Calculations on BaCaPb₂O₆ [P4/mmm, tetragonal] with PBE (remark: doubtful: it includes the strain energy of another functional's geometry) yield an energy of formation of -1.6 eV/atom. Calculations on AgSnN [P6₃mc, hexagonal] with SevenNet-0 (machine-learned potential) yield an energy of formation of 0.4 eV/atom. With r²SCAN, we obtain for TiTaSiGe [Pmn2₁, orthorhombic] (remark: doubtful: it includes the strain energy of another functional's geometry) an energy of formation of -0.3 eV/atom. Calculations on TaRuAlCo [Pmmm, orthorhombic] with PET-OMat-S (machine-learned potential) yield an energy of formation of -0.5 eV/atom. Calculations on WMoS₄ [P-6m2, hexagonal] with optB88-vdW (remark: doubtful: it includes the strain energy of another functional's geometry) yield an energy of formation of -1.0 eV/atom. Calculations on LiGaSe₂ (LGSe) [R3m, rhombohedral] with PBE+D3(BJ) (remark: doubtful: it includes the strain energy of another functional's geometry) yield an energy of formation of -0.8 eV/atom. With SevenNet-0 (machine-learned potential), we obtain for PbCdTe₂ [Cm, monoclinic] (remark: doubtful: it includes the strain energy of another functional's geometry) an energy of formation of -0.3 eV/atom. Calculations on MgZnO₂ [P3m1, trigonal] with PBE yield an energy of formation of -2.1 eV/atom. With PET-OMat-S+D3(BJ) (machine-learned potential), we obtain for Li6S2HCl [C2] an energy of formation of -1.2 eV/atom. Calculations on GeBi₂Se₂Te₂ [I-4m2, tetragonal] with revPBE yield an energy of formation of -0.1 eV/atom. With SevenNet-l3i5 (machine-learned potential), we obtain for In₆ClBr₅ [C2/m, monoclinic] an energy of formation of -0.7 eV/atom. Calculations on In₃PAs₂ [C222, orthorhombic] with r²SCAN yield an energy of formation of -0.4 eV/atom. With PBEsol, we obtain for In₂CO₃ [P6₃/mcm, hexagonal] an energy of formation of -1.0 eV/atom. With PET-MAD-S 1.6 (machine-learned potential), we obtain for InGaNSb [Cm] (remark: doubtful: it includes the strain energy of another functional's geometry) an energy of formation of 0.0 eV/atom. Calculations on Al₂TeSe [P3m1, trigonal] with LDA yield an energy of formation of -0.5 eV/atom. With LDA, we obtain for Ag₃In₄ [I4/mmm, tetragonal] an energy of formation of 0.0 eV/atom. Calculations on Co2PtAl2 [I4/mmm] with LAK (remark: doubtful: it includes the strain energy of another functional's geometry) yield an energy of formation of -0.6 eV/atom. With PBE, we obtain for WCu₅ [P6₃22, hexagonal] an energy of formation of 0.3 eV/atom. With PBE+D3, we obtain for MgSnAl₄O₈ [F-43m, cubic] (remark: doubtful: it includes the strain energy of another functional's geometry) an energy of formation of -2.6 eV/atom. Experiment gives MoN (phase not stated) a formation enthalpy of -17 kcal/mol. Calculations on delta2-molybdenum mononitride with PBE+D3(BJ) yield an energy of formation of -0.5 eV/atom. Calculations on SnGe₅ [I-4m2, tetragonal] with PBE (remark: doubtful: it includes the strain energy of another functional's geometry) yield an energy of formation of 0.0 eV/atom. Calculations on Cu2ZnSiSe4 [I-4] with PET-OMat-S (machine-learned potential) yield an energy of formation of -0.4 eV/atom. With PBE+D3(BJ), we obtain for Bi₂S [P-3m1, trigonal] an energy of formation of -0.2 eV/atom. With r²SCAN, we obtain for NiCuIn [P3m1, trigonal] (remark: doubtful: it includes the strain energy of another functional's geometry) an energy of formation of 0.0 eV/atom. With LDA, we obtain for La₂Ti₃AuSi₄ [P-4m2, tetragonal] an energy of formation of -0.7 eV/atom. Calculations on Ag₃SBr (silver sulfide bromide) [Fmm2, orthorhombic] with PET-OMAD-S (machine-learned potential) yield an energy of formation of -0.2 eV/atom. Calculations on Sr2ZrSnO6 [Pmm2] with MACE-MPA-0 (machine-learned potential) yield an energy of formation of -2.8 eV/atom. With SevenNet-l3i5+D3(BJ) (machine-learned potential), we obtain for Ba₂HgB₂O₆ [R-3m, rhombohedral] an energy of formation of -2.3 eV/atom. With PBE, we obtain for W₄GaS₈ [F-43m, cubic] an energy of formation of -0.7 eV/atom. With MACE-MPA-0 (machine-learned potential), we obtain for Y₄Pd₄AlBi [P4/m, tetragonal] an energy of formation of -0.9 eV/atom. In experiments on CoSi2 (Fm-3m), the formation enthalpy is -102.9 kJ/mol. With r²SCAN, we obtain for fluorite-type cobalt disilicide (remark: doubtful: it includes the strain energy of another functional's geometry) an energy of formation of -0.4 eV/atom. Calculations on Sc₅GaN₆ [P-6m2, hexagonal] with PBEsol yield an energy of formation of -1.6 eV/atom.